Calculated properties

* Ti$_5$NaSe$_8$ [C2/m, no. 12]: r²SCAN field gradient Vzz (Na) -0.37 ×10²¹ V/m², field gradient's asymmetry (Na) 0.62, quadrupole coupling size (Na) 0.937 MHz, highest NQR line (Na) 0.498 MHz